Within DD-PBE0 on HSE06 geometries, C_Si–V_Si in zinc blende SiGe (space group F4̄3m) (an ordered alloy, charge -1, spin 1/2, about Cs symmetry, nucleus: Ge with 3 Si at 2.42 to 2.45 Å, 3.38 Å from the atom with the most spin) (remark: the ground state is unsure; may be spin-contaminated; rough, as it's sensitive to the k-mesh; the isotropic part lacks core polarization) is found to have an a_iso(⁷³Ge) of -43.7 MHz and an anisotropic ⁷³Ge hyperfine coupling constant b (A∥ = a + 2b) of -1.23 MHz.
B_Ge in alpha-quartz GeO₂ (space group P3₁21) (charge 0, spin 1/2, about C1 symmetry, nucleus: Ge with 4 O at 1.73 to 1.78 Å, 1.78 Å from the atom with the most spin) was studied in r²SCAN on HSE06 geometries (remark: the isotropic part lacks core polarization), where its a_iso(⁷³Ge) equals 24.1 MHz and its anisotropic ⁷³Ge hyperfine coupling constant b (A∥ = a + 2b) equals 0.50 MHz.
Ge_Si–Oᵢ in α-quartz SiO₂ (space group P3₂21) (charge +1, spin 1/2, about C1 symmetry, nucleus: Ge with 4 O at 1.69 to 1.93 Å, part of the defect, 1.93 Å from the atom with the most spin) was studied in PBEsol on HSE06 geometries (remark: the isotropic part lacks core polarization), where its a_iso(⁷³Ge) equals 3.13 MHz and its anisotropic ⁷³Ge hyperfine coupling constant b (A∥ = a + 2b) equals -0.10 MHz.
A vacancy of Ge in diamond-cubic Ge (space group Fd-3m) (at the measured lattice, charge -1, spin 1/2, about Cs symmetry, nucleus: Ge with 4 Ge at 2.45 to 2.49 Å, 2.49 Å from the atom with the most spin, mean of 2 alike) was studied in HSE (remark: probably depends on the cell's size; sensitive to the k-mesh; rough, as it's sensitive to the k-mesh; the isotropic part lacks core polarization), where its a_iso(⁷³Ge) equals -5.54 MHz and its anisotropic ⁷³Ge hyperfine coupling constant b (A∥ = a + 2b) equals -2.27 MHz.
Within HSE, Ge_Si–Feᵢ in Si (charge +1, spin 3/2, about Cs symmetry, nucleus: Ge with 4 Si at 2.39 to 2.43 Å and 1 Fe at 2.83 Å, part of the defect, 2.83 Å from the atom with the most spin) (remark: the isotropic part lacks core polarization) is found to have an a_iso(⁷³Ge) of -2.56 MHz and an anisotropic ⁷³Ge hyperfine coupling constant b (A∥ = a + 2b) of 0.23 MHz.